DFT results

[PET-MAD-S 1.6 (machine-learned potential)] H₂SSr₂ in I4/mmm: wavenumber of the lowest-lying optical phonon at the Brillouin zone centre (negative if imaginary) = 100.5 cm-1
[PET-OMAD-S+D3(BJ) (machine-learned potential)] PdSe2Br2Cl4 in P-1, at 4 GPa (remark: without LO-TO splitting): ω_max(Γ) = 388 cm-1
[EAM (force field)] PtTa₇ in I4/mmm: wavenumber of the lowest-lying optical phonon at the Brillouin zone centre (negative if imaginary) = 84.03 cm-1
[PET-OMAD-S (machine-learned potential)] TiTa2Nb3 in P4/mmm: V/N = 17.4 Å^3/atom
[HSE06 hybrid DFT] zinc-blende BeS in F-43m: V/N = 14.3 Å^3/atom
[SG4] ordered Ba₁.₅Sr₀.₅CoPdN in Fmmm: V/N = 21.4 Å^3/atom
[GW (G0W0@r2SCAN)] ordered CsZnAs₀.₇₅P₀.₂₅ in Imm2: calculated Eg = 1.12 eV
[DFT (PBEsol)] CaIn₂Mg in Fm3̄m: compression modulus = 41 GPa